Computed values

At the DFT (PBE) level, CoCu (P-6m2) shows a net spin moment of 0.78 μ_B/atom.